Calculated properties

We ran detailed balance with unit sticking on optB88-vdW//rev-vdW-DF2 on NH3 adsorbed on the Al/Rh termination of RhAl(110) (remark: the same calculation in rev-vdW-DF2 missed its lab check on binding energies) and found that its log10 of the desorption rate constant in s⁻¹ (200 °C) is 7.2, its log10 of the desorption rate constant in s⁻¹ (300 °C) is 8.6 and its log10 of the desorption rate constant in s⁻¹ (400 °C) is 9.5.
When adsorbed BH2F on Rh(211) is calculated with detailed balance with unit sticking on optB88-vdW//rev-vdW-DF2 (remark: the same calculation in rev-vdW-DF2 missed its lab check on binding energies; some starts fell apart, so it may be short-lived), the log10 of the desorption rate constant in s⁻¹ (200 °C) is -4.5, the log10 of the desorption rate constant in s⁻¹ (300 °C) is -0.9 and the log10 of the desorption rate constant in s⁻¹ (400 °C) is 1.6.